r²SCAN gives Y$_2$Pt$_5$Ga$_4$ (P-3m1) an E$_f$ of -1.0 eV/atom.
r²SCAN+rVV10 predicts that LaReB4 (Pbam) has an E$_f$ of -0.5 eV/atom.
r²SCAN gives Pt5Te4 (I4/m) an E$_f$ of -0.2 eV/atom.
r²SCAN gives ScTi$_8$O$_6$ (P-3m1) an E$_f$ of -2.3 eV/atom.
r²SCAN+rVV10 predicts that AcSc11Te12 (P-31m) (no spin) has an E$_f$ of -1.3 eV/atom.
r²SCAN predicts that Sc$_2$Ni$_2$Pd$_7$Zn$_7$ (Cmmm) has an E$_f$ of -0.6 eV/atom.
r²SCAN gives CaZr$_8$Mo$_4$Sn$_3$B$_{20}$ (P-31m) an E$_f$ of -0.8 eV/atom.
r²SCAN+rVV10 predicts that Li6ZnGeSi2Te2Se8 (C2) has an E$_f$ of -0.9 eV/atom.
r²SCAN+rVV10 gives Cs$_2$Ag$_3$Cu$_3$Ge$_8$Si$_6$S$_{24}$ (R3) an E$_f$ of -0.5 eV/atom.
r²SCAN predicts that TaReBe (Cmcm) has an E$_f$ of -0.3 eV/atom.
r²SCAN+rVV10 predicts that Na$_4$Ag$_2$VCl$_8$ (I4/mmm) has an E$_f$ of -1.7 eV/atom.
r²SCAN predicts that IrSi$_5$P$_3$ (P1) has an E$_f$ of -0.4 eV/atom.
r²SCAN+rVV10 predicts that cadmium gallium selenide (R3) has an E$_f$ of -0.7 eV/atom.
r²SCAN+rVV10 predicts that Hf$_7$O$_{11}$N$_2$ (P1) has an E$_f$ of -3.5 eV/atom.
HSE06+D3 predicts that Mg5SeS4 (R-3m) has an E$_f$ of -1.7 eV/atom.
r²SCAN gives KAgIn$_2$O$_4$ (P-3m1) an E$_f$ of -1.5 eV/atom.